First-principles data

r²SCAN with semicore states run on non-crystalline In–Ga–Zn oxide with [In]:[Ga]:[Zn] = 3:1:1, O atom (bonded to 2 In, 1 Ga and 1 Zn at 1.99 to 2.34 Å), defect-free, quenched sample 5 (remark: such values missed their lab check; a learned potential made the glass) finished: ¹⁷O NMR quadrupolar coupling parameter C_Q = -2.07 MHz
LAK on r²SCAN geometries run on non-crystalline In-Zn oxide of metal composition In:Zn = 5:1, O atom (bonded to 3 In; 2.88 Å from the defect) at interstitial H (charge +1; as a hydroxyl; nearest metals Zn at 2.4 Å, In at 2.7 Å, In at 2.8 Å, In at 3.0 Å and In at 3.5 Å) (remark: such values missed their lab check; a learned potential made the glass; the sign means little, as η is near 1) finished: ¹⁷O NMR quadrupolar coupling parameter C_Q = -5.00 MHz
LAK on r²SCAN geometries run on non-crystalline In–Ga–Zn oxide with [In]:[Ga]:[Zn] = 2:1:3, O atom (bonded to 3 In and 1 Zn; 3.31 Å from the defect) at an O vacancy holding one H (charge -1; as H on metal; the missing O was bonded to 1 In and 2 Zn; nearest metals Zn at 1.2 Å, In at 1.8 Å, Zn at 2.0 Å, Zn at 3.2 Å and Zn at 3.3 Å) (remark: such values missed their lab check; a learned potential made the glass; it may ionize in a larger cell; metals trap two of the electrons, and in HSE06 such forms are almost never as stable as charge +1) finished: ¹⁷O NMR quadrupolar coupling parameter C_Q = -3.49 MHz
r2SCAN meta-GGA run on non-crystalline In–Ga–Zn oxide with [In]:[Ga]:[Zn] = 1:4:1, O atom (bonded to 1 In and 2 Ga; 1.81 Å from the defect) at interstitial H (charge -1; as a hydroxyl; nearest metals Ga at 2.5 Å, Ga at 2.5 Å, Ga at 2.7 Å, Ga at 2.9 Å and Zn at 2.9 Å) (remark: such values missed their lab check; a learned potential made the glass; metals trap two of the electrons, and in HSE06 such forms are almost never as stable as charge +1; includes a lasting rearrangement of the glass) finished: ¹⁷O NMR quadrupolar coupling parameter C_Q = 4.23 MHz, EFG asymmetry parameter η = 0.74
r²SCAN with semicore states run on non-crystalline In-Zn oxide of metal composition In:Zn = 1:2, O atom (bonded to 2 In and 2 Zn at 1.90 to 2.43 Å), defect-free, quenched sample 3 (remark: such values missed their lab check; a learned potential made the glass) finished: ¹⁷O NMR quadrupolar coupling parameter C_Q = -1.48 MHz
LAK on r²SCAN geometries run on non-crystalline In–Ga–Zn oxide with [In]:[Ga]:[Zn] = 2:3:1, O atom (bonded to 1 Ga and 2 Zn; 1.49 Å from the defect) at interstitial H (charge -1; as a hydroxyl; nearest metals Ga at 2.1 Å, Ga at 2.3 Å, In at 2.4 Å, Zn at 2.7 Å and Zn at 3.2 Å) (remark: such values missed their lab check; a learned potential made the glass; the structure isn't a minimum in HSE06; metals trap two of the electrons, and in HSE06 such forms are almost never as stable as charge +1; the sign means little, as η is near 1) finished: ¹⁷O NMR quadrupolar coupling parameter C_Q = -2.06 MHz
HSE06 on r²SCAN geometries run on non-crystalline In-Ga oxide of metal composition In:Ga = 1:5, O atom (bonded to 3 Ga; 2.61 Å from the defect) at interstitial H (charge -1; as H on metal; nearest metals Ga at 1.6 Å, In at 2.0 Å, In at 3.3 Å, Ga at 3.4 Å and Ga at 3.5 Å) (remark: such values missed their lab check; a learned potential made the glass; usually not the lowest form at this charge) finished: ¹⁷O NMR quadrupolar coupling parameter C_Q = 5.43 MHz
r2SCAN meta-GGA run on non-crystalline In–Ga–Zn oxide with [In]:[Ga]:[Zn] = 10:1:1, O atom (neighbours Ga at 1.85 Å (which has 4 O), Zn at 1.99 Å (4 O), In at 2.17 Å (6 O), In at 2.43 Å (4 O); 3.06 Å from the defect) at an O vacancy holding two H (charge 0; as two H on metals; the missing O was bonded to 3 In and 1 Ga; nearest metals Ga at 1.8 Å, In at 2.3 Å, In at 2.4 Å, In at 2.5 Å and In at 3.6 Å) (remark: such values missed their lab check; a learned potential made the glass; includes a lasting rearrangement of the glass; the sign means little, as η is near 1) finished: ¹⁷O NMR quadrupolar coupling parameter C_Q = 1.80 MHz, EFG asymmetry parameter η = 0.89
HSE06 on r²SCAN geometries run on non-crystalline Ga-Zn oxide of metal composition Ga:Zn = 5:1, O atom (bonded to 3 Ga; 3.62 Å from the defect) at an O vacancy (charge 0; the missing O was bonded to 1 Ga and 2 Zn; nearest metals Ga at 1.5 Å, Zn at 1.6 Å, Zn at 2.5 Å, Ga at 3.2 Å and Ga at 3.5 Å) (remark: such values missed their lab check; a learned potential made the glass) finished: ¹⁷O NMR quadrupolar coupling parameter C_Q = 5.21 MHz
r2SCAN meta-GGA run on non-crystalline In-Zn oxide of metal composition In:Zn = 1:3, O atom (bonded to 3 Zn; to 4 Zn without the defect; 2.60 Å from the defect) at interstitial H (charge +1; as a hydroxyl; nearest metals Zn at 2.3 Å, Zn at 2.4 Å, Zn at 2.5 Å, Zn at 2.8 Å and In at 3.3 Å) (remark: such values missed their lab check; a learned potential made the glass; includes a lasting rearrangement of the glass) finished: ¹⁷O NMR quadrupolar coupling parameter C_Q = 5.07 MHz, EFG asymmetry parameter η = 0.27
r2SCAN meta-GGA run on non-crystalline In-Ga oxide of metal composition In:Ga = 3:1, O atom (bonded to 2 In and 1 Ga; 4.00 Å from the defect) at an O vacancy (charge +2; the missing O was bonded to 2 In and 1 Ga; nearest metals In at 2.3 Å, Ga at 2.3 Å, In at 2.4 Å, Ga at 3.2 Å and In at 3.4 Å) (remark: such values missed their lab check; a learned potential made the glass; includes a lasting rearrangement of the glass) finished: ¹⁷O NMR quadrupolar coupling parameter C_Q = 5.27 MHz, EFG asymmetry parameter η = 0.40
r2SCAN meta-GGA run on amorphous In-Ga-Zn oxide (In:Ga:Zn = 1:1:2), O atom (bonded to 1 In, 2 Ga and 1 Zn; 3.52 Å from the defect) at an O vacancy (charge 0; the missing O was bonded to 2 In and 1 Ga; nearest metals Ga at 1.5 Å, In at 1.7 Å, In at 2.2 Å, Ga at 3.3 Å and Ga at 3.5 Å) (remark: such values missed their lab check; a learned potential made the glass) finished: ¹⁷O NMR quadrupolar coupling parameter C_Q = 3.12 MHz, EFG asymmetry parameter η = 0.50
r²SCAN with semicore states run on non-crystalline In–Ga–Zn oxide with [In]:[Ga]:[Zn] = 1:3:6, O atom (bonded to 3 Zn at 1.86 to 1.93 Å), defect-free, quenched sample 8 (remark: such values missed their lab check; a learned potential made the glass) finished: ¹⁷O NMR quadrupolar coupling parameter C_Q = 4.34 MHz
HSE06 on r²SCAN geometries run on non-crystalline In–Ga–Zn oxide with [In]:[Ga]:[Zn] = 1:2:1, O atom (bonded to 3 Ga and 1 Zn; 3.06 Å from the defect) at an O vacancy (charge +2; the missing O was bonded to 2 Ga and 1 Zn; nearest metals Ga at 2.5 Å, Zn at 2.7 Å, Ga at 2.7 Å, Ga at 2.9 Å and Ga at 3.1 Å) (remark: such values missed their lab check; a learned potential made the glass) finished: ¹⁷O NMR quadrupolar coupling parameter C_Q = 3.14 MHz
r2SCAN meta-GGA run on non-crystalline InGaZnO4 formed by cooling at 270 kelvin per picosecond, O atom (bonded to 2 In and 1 Zn; 2.95 Å from the defect) at interstitial H (charge -1; as a hydroxyl; nearest metals Zn at 2.3 Å, Zn at 2.4 Å, In at 3.0 Å, Ga at 3.0 Å and In at 3.0 Å) (remark: such values missed their lab check; a learned potential made the glass; metals trap two of the electrons, and in HSE06 such forms are almost never as stable as charge +1) finished: ¹⁷O NMR quadrupolar coupling parameter C_Q = 4.47 MHz, EFG asymmetry parameter η = 0.69
HSE06 on r²SCAN geometries run on non-crystalline Ga-Zn oxide of metal composition Ga:Zn = 2:1, O atom (bonded to 2 Ga and 1 Zn; 2.95 Å from the defect) at an O vacancy (charge 0; the missing O was bonded to 3 Ga; nearest metals Ga at 1.4 Å, Ga at 2.2 Å, Ga at 2.8 Å, Zn at 3.3 Å and Ga at 3.3 Å) (remark: such values missed their lab check; a learned potential made the glass) finished: ¹⁷O NMR quadrupolar coupling parameter C_Q = 4.97 MHz
HSE06 on r²SCAN geometries run on non-crystalline In–Ga–Zn oxide with [In]:[Ga]:[Zn] = 5:1:6, O atom (bonded to 2 In and 3 Zn; 2.71 Å from the defect) at an O vacancy holding one H (charge +1; as H on metal; the missing O was bonded to 1 In and 2 Zn; nearest metals Zn at 1.9 Å, Zn at 2.0 Å, In at 2.3 Å, Zn at 2.8 Å and Zn at 3.1 Å) (remark: such values missed their lab check; a learned potential made the glass; includes a lasting rearrangement of the glass) finished: ¹⁷O NMR quadrupolar coupling parameter C_Q = 1.93 MHz
LAK on r²SCAN geometries run on non-crystalline In–Ga–Zn oxide with [In]:[Ga]:[Zn] = 4:1:1, O atom (bonded to 2 Ga and 1 Zn; 4.00 Å from the defect) at an O vacancy (charge +2; the missing O was bonded to 2 In, 1 Ga and 1 Zn; nearest metals Zn at 2.2 Å, Ga at 2.3 Å, In at 2.5 Å, In at 2.5 Å and Ga at 3.2 Å) (remark: such values missed their lab check; a learned potential made the glass; includes a lasting rearrangement of the glass) finished: ¹⁷O NMR quadrupolar coupling parameter C_Q = 4.62 MHz
HSE06 on r²SCAN geometries run on amorphous In-Ga oxide (In:Ga = 1:1), O atom (bonded to 1 In and 2 Ga; 3.07 Å from the defect) at an O vacancy with one H 2.6 Å away (charge -1; as H on metal; the missing O was bonded to 2 In and 1 Ga; the metals nearest to the vacant site are Ga at 1.6 Å, In at 1.9 Å, In at 2.0 Å, Ga at 3.6 Å and In at 3.7 Å) (remark: such values missed their lab check; a learned potential made the glass; metals trap two of the electrons, and in HSE06 such forms are almost never as stable as charge +1) finished: ¹⁷O NMR quadrupolar coupling parameter C_Q = 6.04 MHz
LAK on r²SCAN geometries run on non-crystalline In-Ga oxide of metal composition In:Ga = 2:1, O atom (neighbours Ga at 1.91 Å (which has 5 O), In at 2.04 Å (5 O), In at 2.07 Å (5 O); 3.92 Å from the defect) at an O vacancy (charge +2; the missing O was bonded to 3 In and 1 Ga; nearest metals Ga at 1.8 Å, In at 2.1 Å, In at 2.1 Å, In at 2.6 Å and Ga at 3.8 Å) (remark: such values missed their lab check; a learned potential made the glass; includes a lasting rearrangement of the glass) finished: ¹⁷O NMR quadrupolar coupling parameter C_Q = 4.67 MHz, EFG asymmetry parameter η = 0.80
LAK on r²SCAN geometries run on amorphous In-Zn oxide (In:Zn = 1:5), O atom (bonded to 1 In and 2 Zn; to 2 In and 2 Zn without the defect; 1.58 Å from the defect) at interstitial H (charge +1; as a hydroxyl; nearest metals Zn at 2.3 Å, Zn at 2.4 Å, In at 2.5 Å, In at 2.7 Å and Zn at 2.9 Å) (remark: such values missed their lab check; a learned potential made the glass) finished: ¹⁷O NMR quadrupolar coupling parameter C_Q = -2.99 MHz
LAK on r²SCAN geometries run on non-crystalline In–Ga–Zn oxide with [In]:[Ga]:[Zn] = 1:1:4, O atom (bonded to 1 In and 3 Zn; 2.68 Å from the defect) at an O vacancy holding two H (charge 0; as two H on metals; the missing O was bonded to 1 In, 1 Ga and 2 Zn; nearest metals Ga at 1.8 Å, Zn at 2.1 Å, In at 2.4 Å, Zn at 2.6 Å and Ga at 3.3 Å) (remark: such values missed their lab check; a learned potential made the glass) finished: ¹⁷O NMR quadrupolar coupling parameter C_Q = -1.59 MHz
r2SCAN meta-GGA run on non-crystalline In–Ga–Zn oxide with [In]:[Ga]:[Zn] = 3:2:1, O atom (bonded to 3 In and 1 Ga; 2.67 Å from the defect) at an O vacancy holding two H (charge 0; as two H on metals; the missing O was bonded to 2 In and 1 Ga; nearest metals Ga at 2.0 Å, In at 2.0 Å, In at 2.2 Å, Ga at 3.2 Å and Ga at 3.4 Å) (remark: such values missed their lab check; a learned potential made the glass) finished: ¹⁷O NMR quadrupolar coupling parameter C_Q = 1.55 MHz, EFG asymmetry parameter η = 0.13
r2SCAN meta-GGA run on non-crystalline In-Zn oxide of metal composition In:Zn = 1:1, O atom (bonded to 4 Zn; to 3 Zn without the defect; 2.62 Å from the defect) at an O vacancy with one H 2.2 Å away (charge -1; as H on metal; the missing O was bonded to 2 In and 1 Zn; the metals nearest to the vacant site are Zn at 1.7 Å, In at 1.7 Å, In at 1.9 Å, Zn at 3.1 Å and Zn at 3.5 Å) (remark: such values missed their lab check; a learned potential made the glass; it may ionize in a larger cell; metals trap two of the electrons, and in HSE06 such forms are almost never as stable as charge +1) finished: ¹⁷O NMR quadrupolar coupling parameter C_Q = 3.49 MHz, EFG asymmetry parameter η = 0.84
r2SCAN meta-GGA run on non-crystalline In–Ga–Zn oxide with [In]:[Ga]:[Zn] = 3:1:2, O atom (bonded to 2 In and 1 Ga; 1.97 Å from the defect) at interstitial H (charge +1; as a hydroxyl; nearest metals In at 2.4 Å, In at 2.4 Å, Ga at 2.4 Å, Zn at 2.6 Å and Zn at 3.2 Å) (remark: such values missed their lab check; a learned potential made the glass) finished: ¹⁷O NMR quadrupolar coupling parameter C_Q = 4.50 MHz, EFG asymmetry parameter η = 0.87
r2SCAN meta-GGA run on amorphous In2O3, O atom (bonded to 3 In; 3.61 Å from the defect) at an O vacancy with one H 2.5 Å away (charge -1; as H on metal; the missing O was bonded to 3 In; the metals nearest to the vacant site are In at 1.7 Å, In at 2.0 Å, In at 2.5 Å, In at 3.3 Å and In at 4.0 Å) (remark: such values missed their lab check; a learned potential made the glass; it may ionize in a larger cell; metals trap two of the electrons, and in HSE06 such forms are almost never as stable as charge +1) finished: ¹⁷O NMR quadrupolar coupling parameter C_Q = 3.46 MHz, EFG asymmetry parameter η = 0.45
r2SCAN meta-GGA run on non-crystalline In–Ga–Zn oxide with [In]:[Ga]:[Zn] = 2:1:2, O atom (bonded to 2 In and 1 Zn; 3.64 Å from the defect) at an O vacancy holding one H (charge +1; as H on metal; the missing O was bonded to 2 In and 1 Ga; nearest metals In at 2.0 Å, Ga at 2.0 Å, In at 2.1 Å, Ga at 3.2 Å and Zn at 3.6 Å) (remark: such values missed their lab check; a learned potential made the glass; includes a lasting rearrangement of the glass) finished: ¹⁷O NMR quadrupolar coupling parameter C_Q = 2.31 MHz, EFG asymmetry parameter η = 0.17
r2SCAN meta-GGA run on non-crystalline In–Ga–Zn oxide with [In]:[Ga]:[Zn] = 5:1:3, O atom (bonded to 4 In; 3.35 Å from the defect) at interstitial H (charge -1; as H on metal; nearest metals Zn at 1.7 Å, In at 1.9 Å, In at 2.7 Å, In at 3.3 Å and Ga at 3.3 Å) (remark: such values missed their lab check; a learned potential made the glass; usually not the lowest form at this charge) finished: ¹⁷O NMR quadrupolar coupling parameter C_Q = 2.18 MHz, EFG asymmetry parameter η = 0.20